NbMo2Se4Te2 (space group Cm), sheet, 2 layers by r2SCAN -> E_vac − E_F 5.4 eV
iridium oxide, (100)-oriented film, thickness ≈ 9 Å by PBEsol -> E_vac − E_F 6.3 eV
rhombohedral MgCu5 (space group #155), (10-10) surface plane, 7.8-Å-thick slab by BEEF-vdW -> E_vac − E_F 4.2 eV
Hf3CoGa3 (space group C2/m), (100) surface, 9.3 Å film by BEEF-vdW -> E_vac − E_F 4.0 eV
monoclinic Pt3Sn4 (space group #12), (001) surface plane, 10.8-Å-thick slab by r2SCAN -> E_vac − E_F 4.6 eV
tetragonal NiAl2 (space group #139), (100) surface plane, 8.0-Å-thick slab by HSE06 -> E_vac − E_F 4.7 eV
BaPt4Si4 (space group I4/m), (001) surface, 9.2 Å film by optB88-vdW -> E_vac − E_F 4.2 eV
trigonal Li3PrSb2 (space group #164), (10-10) surface plane, 3.9-Å-thick slab by PBEsol -> E_vac − E_F 3.1 eV
tetragonal LaTi2Rh2 (space group #139), (100) surface plane, 4.3-Å-thick slab by TM -> E_vac − E_F 3.6 eV
tetragonal uranium disilicide (space group #141), (100) surface plane, 5.8-Å-thick slab by HSE06 -> E_vac − E_F 3.8 eV; vs measured: USi2 (phase not stated): work function = 3 eV (thermionic emission)
Y2Sb (space group P4/nmm), (100) surface, 11.0 Å film by LDA -> E_vac − E_F 3.5 eV
hexagonal MgIrGe (space group #189), (10-10) surface plane, 22.8-Å-thick slab by BLYP -> E_vac − E_F 3.5 eV
triclinic Sc8Hf2Zr (space group #2), (110) surface plane, 8.6-Å-thick slab by HISS -> E_vac − E_F 3.1 eV
tetragonal LaYBi (space group #139), (001) surface plane, 8.9-Å-thick slab by HSEsol+SOC -> E_vac − E_F 2.6 eV
orthorhombic Ni2CuAl4 (space group #38), (010) surface plane, 6.9-Å-thick slab by LDA -> E_vac − E_F 4.3 eV
B8 aluminum phosphide, (10-10) surface plane, 9.3-Å-thick slab by HSE12 (remark: doubtful) -> E_vac − E_F 6.1 eV
tetragonal Sc2IrO6 (space group #136), (001) surface plane, 14.0-Å-thick slab by r2SCAN -> E_vac − E_F 3.9 eV
D4-ordered silver antimony telluride, (110) surface plane, 9.0-Å-thick slab by HSE06 -> E_vac − E_F 4.5 eV
tetragonal VAu3 (space group #129), (100) surface plane, 4.7-Å-thick slab by r2SCAN -> E_vac − E_F 4.6 eV
monoclinic TiAg2Cu3Al4 (space group #8), (010) surface plane, 8.3-Å-thick slab by r2SCAN -> E_vac − E_F 4.3 eV
rhombohedral Sc3Rh4Cu (space group #166), (10-10) surface plane, 6.4-Å-thick slab by HSE12 -> E_vac − E_F 3.8 eV
tetragonal MgPt8 (space group #139), (110) surface plane, 17.6-Å-thick slab by HISS -> E_vac − E_F 5.6 eV
rhombohedral FeCo2Ni (space group #160), (11-20) surface plane, 3.7-Å-thick slab by PBEsol -> E_vac − E_F 4.4 eV
Ti2TaRu3 (space group Cmmm), (010) surface, 19.5 Å film by PBEsol -> E_vac − E_F 4.6 eV